Computed values

optB88-vdW//rev-vdW-DF2 gives the surface reaction MoO(CH3)Cl2_ads → MoOCl2_ads + CH3_ads over Mo(110) (remark: the same calculation in rev-vdW-DF2 missed its lab check; a bond is so stretched that an adsorbate may be little more than its pieces; the barrier may be far too high, as the path may not begin at the reactant's lowest pose; further bonds break past the saddle) an activation barrier from the adsorbed reactant of 0.37 eV.
RPBE//rev-vdW-DF2 predicts that the reaction CH3C(C)CH2* → CH3C(C)CH* + H* on Ru(10-11) has an activation barrier from the adsorbed reactant of 0.30 eV.
optB88-vdW//rev-vdW-DF2 gives the reaction Ti(CH3CH(CH3)OH)(CH3CH(CH3)O)3(NH)* → Ti(CH3CH(CH3)O)3(NH)* + CH3CH(CH3)OH* on N/Ti-terminated TiN(100) (remark: the same calculation in rev-vdW-DF2 missed its lab check) an activation barrier from the adsorbed reactant of 0.42 eV.
r²SCAN+rVV10//rev-vdW-DF2 gives the surface reaction SiCl2N(CH3)2(a) → N(CH3)2(a) + SiCl2(a) on ZrSi2(021) terminated by Si (cell with c < a < b) (remark: the same calculation in rev-vdW-DF2 missed its lab check) an activation barrier from the adsorbed reactant of 0.74 eV.
RPBE//rev-vdW-DF2 gives NHN(a) → N2(a) + H(a) on the W(110) facet an activation barrier from the adsorbed reactant of 1.20 eV.
RPBE//rev-vdW-DF2 predicts that CH2C(C)N(ads) → CH2CC(ads) + N(ads) on hexagonal MoSi2(10-11) (Si termination) has an activation barrier from the adsorbed reactant of 1.50 eV.
rev-vdW-DF2 predicts that the dissociation of adsorbed SiF2N(CH3)2 into adsorbed N(CH3)2 and SiF2 on Si-terminated C49 TiSi2(021) (lattice parameters a < c < b) (remark: this method missed its lab check) has an activation barrier from the adsorbed reactant of 0.75 eV.
optB88-vdW//rev-vdW-DF2 predicts that the reaction IrF* → Ir* + F* on Ir(111) precovered with 3.9 CO per nm² (surface cell area 1.03 nm²) (remark: the same calculation in rev-vdW-DF2 missed its lab check on clean surfaces' barriers; the top lies below the separated reactants or products) has an activation barrier from the adsorbed reactant of 1.18 eV, a reverse activation barrier from the separately adsorbed products of -0.15 eV and an energy of the transition state less that on the clean surface, both relative to the gas of 0.29 eV.
rev-vdW-DF2 predicts that the reaction Ni(iPr-amd)2* → Ni(CH3CH(CH3)NC(CH2)NCH(CH3)CH3)(iPr-amd)* + H* on Ni/Si-terminated NiSi(111) precovered with 2.6 Si per nm² (1.54 nm² cell, iPr-amd: N,N'-diisopropylacetamidinate) (remark: this method missed its lab check on clean surfaces' barriers; the surface itself rearranges; the layer rearranges into a higher form than its reference, and a lower one may exist) has an activation barrier from the adsorbed reactant of 2.52 eV.
rev-vdW-DF2 predicts that the bond scission of adsorbed CH2NH2 that gives CH2* and NH2* on the Si-terminated (10-12) surface of TaSi2 (remark: this method missed its lab check) has an activation barrier from the adsorbed reactant of 1.29 eV.
RPBE//rev-vdW-DF2 predicts that the reaction CH2CCHC* → CH2CCC* + H* on Co/Si-terminated CoSi(100) has an activation barrier from the adsorbed reactant of 1.36 eV.
rev-vdW-DF2 gives the reaction CH3NH* → CH3* + NH* on Si-terminated NiSi2(111) (remark: this method missed its lab check) an activation barrier from the adsorbed reactant of 2.58 eV.